[DFT-LDA] TlHgInBr3Cl3 (P1, #1) (remark: doubtful: it includes the strain energy of another functional's geometry): ΔH_mix relative to TlHgInCl6 (P312) and TlHgInBr6 (P312) = 2.073 meV per atom
[LAK] TlHgInBr5Cl (P1, #1) (remark: doubtful: it includes the strain energy of another functional's geometry): ΔH_mix relative to TlHgInCl6 (P312) and TlHgInBr6 (P312) = -4.886 meV per atom